First-principles data

## bare monoclinic ZrO2(001), ordered monolayer of the sulfonic acid C10H5F17O3S (R-SO3H → RSO3* + H*, R = 1H,1H,2H,2H-perfluorodecyl, H* on a surface anion), 3.73 molecules per nm², 1 per cell
rev-vdW-DF2 results
remark: this kind of calculation missed its lab check; such tilts were far too large
tail-group tilt (from surface normal): 22 degrees

## bare Co(0001), ordered monolayer of the carboxylic acid C13H23F3O2 (R-COOH → RCOO* + ½ H2, R = 12,12,12-trifluorododecyl), 3.17 molecules per nm², 1 per cell
rev-vdW-DF2 results
remark: this kind of calculation missed its lab check; such tilts were far too large
tail-group tilt (from surface normal): 56 degrees

## clean (100) facet of TiN, ordered monolayer of the sulfonic acid C18H38O3S (R-SO3H → RSO3* + ½ H2, R = octadecyl), packing density 3.74 molecules/nm², 1 per supercell
rev-vdW-DF2 results
remark: this kind of calculation missed its lab check; such tilts were far too large
tail-group tilt (from surface normal): 53 degrees

## adsorbate-free anatase TiO₂(101), ordered monolayer of the thiol C11H25NS (R-SH → RS* + H*, R = 11-aminoundecyl, H* on a surface anion), packing density 2.58 molecules/nm², 1 per supercell
rev-vdW-DF2 results
remark: this kind of calculation missed its lab check; such tilts were far too large; protons moved, so the layer isn't quite the equation's product
tail-group tilt (from surface normal): 63 degrees

## bare Rh(111), ordered monolayer of the thiol C12H23F3S (R-SH → RS* + ½ H2, R = 12,12,12-trifluorododecyl), 4.02 molecules per nm², 1 per cell
rev-vdW-DF2 results
remark: this kind of calculation missed its lab check; such tilts were far too large
tail-group tilt (from surface normal): 45 degrees

## pristine Ag(111), ordered monolayer of the alkyne C12H5F17 (R-C≡CH → RCC* + ½ H2, R = 1H,1H,2H,2H-perfluorodecyl), packing density 2.78 molecules/nm², 1 per supercell
rev-vdW-DF2 results
remark: this kind of calculation missed its lab check; such tilts were far too large
tail-group tilt (from surface normal): 49 degrees

## pristine Ni(111), ordered monolayer of the sulfonic acid C8H18O3S (R-SO3H → RSO3* + ½ H2, R = octyl), packing density 4.81 molecules/nm², 1 per supercell
rev-vdW-DF2 results
remark: this kind of calculation missed its lab check; such tilts were far too large
tail-group tilt (from surface normal): 35 degrees